DFT results

Crystal; Symmetry; Theory; Result; experimental value
ThTe2; Immm; r2SCAN+rVV10; "calculated density 8.43 g/cm^3; energy above the lowest-energy combination of other phases 10 meV per atom; cohesive energy 5.23 eV per atom; DOS at the Fermi level 0.22 per eV per atom"; -
Sr2Y2CuGa3; Pmm2, #25; r2SCAN meta-GGA; "calculated density 4.82 g/cm^3; energy above the lowest-energy combination of other phases 86 meV per atom; cohesive energy 3.48 eV per atom; DOS at the Fermi level 0.63 per eV per atom"; -
MgCu2-type BaRh2; -; GGA-PBE; "calculated density 9.21 g/cm^3; cohesive energy 4.55 eV per atom; DOS at the Fermi level 1.66 per eV per atom"; -
Ca4Rh3H12; Im-3m, #229; r2SCAN+rVV10; "calculated density 4.22 g/cm^3; energy above the lowest-energy combination of other phases -21 meV per atom; cohesive energy 3.54 eV per atom; DOS at the Fermi level 0.13 per eV per atom"; -
Na8HgCd3Br16; Pm; r2SCAN+rVV10; "calculated density 4.27 g/cm^3; energy above the lowest-energy combination of other phases 33 meV per atom; cohesive energy 2.73 eV per atom"; -
ScAg4; I4/m; r2SCAN+rVV10; "calculated density 9.07 g/cm^3; energy above the lowest-energy combination of other phases -15 meV per atom; cohesive energy 3.57 eV per atom; DOS at the Fermi level 0.35 per eV per atom"; -
MnV2O7; P312, #149; r2SCAN+U; calculated density 3.14 g/cm^3; -
Lu2Pt2O7; Fd-3m; r2SCAN meta-GGA; "calculated density 11.04 g/cm^3; energy above the lowest-energy combination of other phases -129 meV per atom; cohesive energy 5.85 eV per atom"; -
CuSc2PS2; R3m; r2SCAN meta-GGA; "calculated density 3.74 g/cm^3; energy above the lowest-energy combination of other phases 72 meV per atom; cohesive energy 5.09 eV per atom"; -
Tl2Mo9S11; R-3c, #167; r2SCAN meta-GGA; "calculated density 5.97 g/cm^3; energy above the lowest-energy combination of other phases 7 meV per atom; cohesive energy 4.73 eV per atom; DOS at the Fermi level 0.30 per eV per atom"; -
Na3VO4; Pnma, #62; r2SCAN meta-GGA; "calculated density 2.58 g/cm^3; energy above the lowest-energy combination of other phases -79 meV per atom; cohesive energy 4.75 eV per atom"; Na3VO4 (cubic): density = 2.722 g/cm³
Li4MgZnO4; P-3m1, #164; r2SCAN meta-GGA; "calculated density 3.54 g/cm^3; cohesive energy 4.16 eV per atom"; -
YAcAl2O6; R32; r2SCAN meta-GGA; "calculated density 7.10 g/cm^3; cohesive energy 6.74 eV per atom"; -
MgIn2Ga2O7; P6_3mc, #186; r2SCAN meta-GGA; "calculated density 6.05 g/cm^3; energy above the lowest-energy combination of other phases 33 meV per atom; cohesive energy 4.81 eV per atom"; -
LiCd7PdRh15O32; Cm, #8; r2SCAN meta-GGA; "calculated density 7.27 g/cm^3; energy above the lowest-energy combination of other phases 9 meV per atom; cohesive energy 4.35 eV per atom"; -
HfBeBi; P4/nmm; r2SCAN+rVV10; "calculated density 10.34 g/cm^3; energy above the lowest-energy combination of other phases 517 meV per atom; cohesive energy 4.15 eV per atom; DOS at the Fermi level 0.72 per eV per atom"; -
Zr11Ni8; Immm; r2SCAN meta-GGA; "calculated density 7.29 g/cm^3; energy above the lowest-energy combination of other phases 34 meV per atom; cohesive energy 5.60 eV per atom; DOS at the Fermi level 0.74 per eV per atom"; -
LaSnTe3; P4/nmm, #129; r2SCAN+rVV10; "calculated density 6.65 g/cm^3; cohesive energy 4.11 eV per atom; DOS at the Fermi level 0.176 per eV per atom"; -
Ce2N2Po; C2/m, #12; r2SCAN+rVV10; "calculated density 8.15 g/cm^3; energy above the lowest-energy combination of other phases 63 meV per atom; cohesive energy 5.82 eV per atom"; -
CsInZr2O6; P-31m, #162; r2SCAN+rVV10; "calculated density 4.50 g/cm^3; energy above the lowest-energy combination of other phases 127 meV per atom; cohesive energy 6.13 eV per atom"; -
ScZr2Po4Te2; C2/m, #12; r2SCAN+rVV10; "calculated density 7.54 g/cm^3; energy above the lowest-energy combination of other phases 31 meV per atom; cohesive energy 4.34 eV per atom; DOS at the Fermi level 0.26 per eV per atom"; -
Ho3RuPt2; P4/mmm, #123; r2SCAN meta-GGA; "calculated density 13.63 g/cm^3; energy above the lowest-energy combination of other phases 31 meV per atom; DOS at the Fermi level 0.40 per eV per atom"; -
ScCuSn; P6_3mc, #186; r2SCAN meta-GGA; "calculated density 6.59 g/cm^3; energy above the lowest-energy combination of other phases 18 meV per atom; cohesive energy 4.32 eV per atom; DOS at the Fermi level 0.15 per eV per atom"; -
Ir2TlP2; I4/mmm, #139; r2SCAN+rVV10; "calculated density 10.91 g/cm^3; cohesive energy 5.33 eV per atom; DOS at the Fermi level 0.18 per eV per atom"; -